{"formula": "calcium", "case": "(0001) slab, thickness ≈ 13 Å, La substituted for the outermost Ca", "xc": "HSE06", "calculated band gap E_g [eV]": 0.00}
{"formula": "Mn3WO6", "sg": "R3", "case": "neutral Mn vacancy (site 1 of 3), 40-atom cell, from the pure elements", "xc": "r2SCAN+rVV10", "remark": "doubtful: it includes the strain energy of another functional's geometry", "E_f [eV]": 2.88}